First-principles data

DFT-r2SCAN gives In3 Sb3 Sc10 [P-62m, hexagonal] a mean Bader basin volume V_Bader of Sc of 14.7 Å³, a mean Bader basin volume V_Bader of In of 37.4 Å³ and a mean Bader basin volume V_Bader of Sb of 38.0 Å³.
DFT-r2SCAN gives Al1 Fe1 Hf1 Ru1 [F-43m, cubic] a density of states at the Fermi energy of 0.18 per eV per atom.
DFT-r2SCAN predicts that Li2PbGeO4 [Pmn21] has an electron DOS mass mde of 1.2 m_0, an effective density of states in the conduction band at 300 K of 3.5e+19 per cm³, an energy separation to the next conduction band of 0.00 eV, a hole mass of 1.1 m_0, a hole density-of-states effective mass of 4.7 m_0 and an effective valence band density of states (300 K) of 2.5e+20 per cm³.
r2SCAN+rVV10 gives Ca1 O7 Ta2 Tl2 [C2/m, monoclinic] a calculated direct gap Eg^dir of 2.78 eV and a calculated band gap in the presence of spin-orbit coupling of 2.10 eV.
DFT-HSE06 predicts that Ba1 C1 F1 O3 Rb1 [P-6m2, hexagonal] has a calculated direct gap Eg^dir of 5.72 eV and a calculated band gap in the presence of spin-orbit coupling of 5.72 eV.
DFT-r2SCAN predicts that Au1 Ga2 Ni1 Sr1 [P4/nmm, tetragonal] has an unscreened free-electron (Drude) plasma energy of 4.76 eV, a minimum unscreened ħω_p over polarizations of 3.27 eV, a lowest-energy plasmon of 12.44 eV, a −ε1/ε2 at 633 nm of 0.83, an opaque-surface solar absorptance α_sol of 33 % and a T_vis of a 10 nm film of 33 %.
DFT-r2SCAN gives Sr2Pb2SmCu3O8 [P4/mmm] (remark: 4f levels left out) an E_hull of 10 meV/atom, a crystallographic density Dx of 7.60 g/cm3, a total magnetization excluding 4f moments of 0.00 μB per formula unit and a SOC-corrected formation energy of -1.881 eV/atom.
DFT-HSE06 predicts that Cu1 Se7 Si1 Y3 [P63, hexagonal] has a calculated energy gap of 2.43 eV.
DFT-r2SCAN predicts that Pd12Zn3In [P4/mmm] has an ε′(633 nm) of -8.6 and an imaginary dielectric function ε2(633 nm) of 22.
DFT-r2SCAN predicts that Al1 Co1 Ni1 Zn1 [F-43m, cubic] has a maximum spin moment within an atomic sphere of 1.21 Bohr magnetons.
r2SCAN+rVV10 predicts that C12H10Cd2N16 [P-1, triclinic] has a H 1s orbital occupancy per atom of 0.7 and a centroid of the occupied H 1s PDOS (E_VBM = 0) of -6.47 eV.
DFT-r2SCAN gives Ge7 Ir3 Sr1 [R-3c, rhombohedral] an Ir 5d orbital occupancy per atom of 8.1, an Ir 5d-band center vs. EF (occupied states) of -2.99 eV, a Ge 4s orbital occupancy per atom of 1.5, a Ge 4s-band center vs. EF (occupied states) of -8.49 eV, a Ge 4p orbital occupancy per atom of 2.7 and a Ge 4p-band center vs. EF (occupied states) of -3.89 eV.
DFT-HSE06 predicts that C7H7NO3 [P-1] has a calculated energy gap of 3.06 eV.
r2SCAN+rVV10 gives C17H15NO2 [P-1, triclinic] an average volume per atom of 9.1 Å^3/atom.
DFT-r2SCAN predicts that Ac1 K3 O9 Pu2 [P3m1, trigonal] has an E_hull of 67 meV/atom, an E_coh per atom of 5.21 eV/atom, a crystallographic density Dx of 6.36 g/cm3 and a SOC-corrected formation energy of -2.734 eV/atom.
r2SCAN+rVV10 gives Na4In3SbSe8 [R-3m] an In–Se nearest-neighbor distance of 2.77 Å, a Sb–Se nearest-neighbor distance of 2.85 Å and a Na–Se nearest-neighbor distance of 2.94 Å.
DFT-r2SCAN gives Pt5 Sb1 Si1 [P4/mmm, tetragonal] an unscreened free-electron (Drude) plasma energy of 3.78 eV, a minimum unscreened ħω_p over polarizations of 3.39 eV, a lowest-energy plasmon of 20.44 eV, an opaque-surface solar absorptance α_sol of 41 %, a T_vis of a 10 nm film of 15 % and a width of the hyperbolic frequency range of 0.00 eV.
r2SCAN+rVV10 shifted to the HSE06 gap predicts that Cs2Ag2Ni(SCN)6·2H2O [P21/c] has a n (λ = 589 nm, E at 28° to a) of 1.72, a refractive index (589 nm, 23° from c) of 1.91 and a n (E ∥ b, λ = 589 nm) of 2.02.
DFT-r2SCAN gives Ca1 Hf1 O8 V2 [I-4m2, tetragonal] a bulk modulus B of 152 GPa.
DFT-r2SCAN gives Cu2 Ga1 Pt1 [P21/m, monoclinic] a mean Bader basin volume V_Bader of Cu of 11.5 Å³, a mean Bader basin volume V_Bader of Pt of 18.7 Å³ and a mean Bader basin volume V_Bader of Ga of 11.5 Å³.
DFT-r2SCAN predicts that Al1 Sr1 Zn1 [Cmce, orthorhombic] has a density of states at the Fermi energy of 0.64 per eV per atom.
DFT-r2SCAN gives C13H16ClN3O2S [P-1, triclinic] a bandgap (r2SCAN, SOC not included) of 3.33 eV.
r2SCAN+rVV10 gives Ge1 La5 S5 [C2/m, monoclinic] a Fermi-level DOS projected onto La 5d orbitals (per eV per La atom) of 0.42, a Fermi-level DOS projected onto La 4f orbitals (per eV per La atom) of 0.048, a Fermi-level DOS projected onto Ge 4s orbitals (per eV per Ge atom) of 0.001, a Fermi-level DOS projected onto Ge 4p orbitals (per eV per Ge atom) of 0.12 and a Fermi-level DOS projected onto S 3p orbitals (per eV per S atom) of 0.029.
r2SCAN+rVV10 predicts that P1 Sr2 [Cmce, orthorhombic] (remark: elastically unstable) has a C44 of -1.5 GPa, a C55 of 4.1 GPa and a C66 of 17.3 GPa.
DFT-r2SCAN predicts that Pd2 Zn1 [P-3m1, trigonal] has a mean imaginary part of the interband dielectric function from 800 to 2500 nm of 43.
r2SCAN+SOC gives C15H15Cl5Cu5N3S3 [Cm] a valence-band spin splitting of 7 meV and a spin splitting of the conduction band of 0.00 meV.
DFT-r2SCAN predicts that Ni1 Pr3 [Pnma, orthorhombic] has a total magnetization excluding 4f moments of 0.20 μB per formula unit, a non-4f contribution to the magnetisation of 0.020 T and a P(EF) in % without 4f magnetic moments of 13.
r2SCAN+rVV10 predicts that Bi2SbAs [R-3m] has an ε″ (interband, 0.5 eV) of 877, an ε″ (interband, 0.75 eV) of 276, an ε″ (interband, 1 eV) of 95, an ε″ (interband, 1.25 eV) of 39, an ε″ (interband, 1.5 eV) of 19 and an ε″ (interband, 2 eV) of 6.4.
r2SCAN+rVV10 predicts that Au1 Rb1 Te3 Th1 [Cmcm, orthorhombic] has an electron DOS mass mde of 1.5 m_0, an effective density of states in the conduction band at 300 K of 4.5e+19 per cm³, an energy separation to the next conduction band of 0.00 eV, a hole mass of 0.55 m_0, a hole density-of-states effective mass of 0.96 m_0 and an effective valence band density of states (300 K) of 2.3e+19 per cm³.
r2SCAN shifted to the HSE06 gap gives Cl2 F1 Tb1 [C2/c, monoclinic] a n∞ of 1.80, an ε∞ of 3.26, a refractive index at 589 nm of 1.83, a Δn (long-wavelength limit) of 0.064, a birefringence at a wavelength of 589 nm of 0.068 and a νd of 45.
r2SCAN+rVV10 gives C2H7CeO8S [P-1, triclinic] a mean Bader charge on cerium atoms of 2.33 e, a mean Bader charge on hydrogen atoms of 0.40 e, a mean Bader charge on carbon atoms of 0.80 e, a mean Bader charge on oxygen atoms of -1.35 e and a mean Bader charge on sulfur atoms of 4.09 e.
r2SCAN+U gives Li4 Mn1 O12 Ti1 W2 [P1, triclinic] an electron DOS mass mde of 2.0 m_0, an effective density of states in the conduction band at 300 K of 7.3e+19 per cm³, a gap to the next-higher conduction band in the same spin channel of 0.05 eV, a hole mass of 9.3 m_0, a hole density-of-states effective mass of 11 m_0 and an effective valence band density of states (300 K) of 9.7e+20 per cm³.